elementary step cyclo[CCH<sub>2</sub>CH<sub>2</sub>CH(O)CHCH<sub>2</sub>CH<sub>2</sub>CH]* + O* -> cyclo[CCH(O)CH<sub>2</sub>CH<sub>2</sub>CCHCH<sub>2</sub>CH<sub>2</sub>]* + OH* on the Ru(0001) surface by harmonic transition-state theory on optB88-vdW//rev-vdW-DF2 (remark: the same calculation in rev-vdW-DF2 missed its lab check on barriers) => log10 of the forward rate constant in s⁻¹ (200 °C, per site at unit coverages) -0.8, log10 of the forward rate constant in s⁻¹ (300 °C, per site at unit coverages) 1.7, log10 of the forward rate constant in s⁻¹ (400 °C, per site at unit coverages) 3.4, log10 of the backward rate constant in s⁻¹ (300 °C, per site at unit coverages) 5.4
breakdown of CCC already adsorbed on molybdenum (110) into C2* and adsorbed C by harmonic transition-state theory on optB88-vdW//rev-vdW-DF2 (remark: the same calculation in rev-vdW-DF2 missed its lab check on barriers) => log10 of the forward rate constant in s⁻¹ (200 °C) 3.9, log10 of the forward rate constant in s⁻¹ (300 °C) 5.6, log10 of the forward rate constant in s⁻¹ (400 °C) 6.7, log10 of the backward rate constant in s⁻¹ (300 °C, per site at unit coverages) -1.4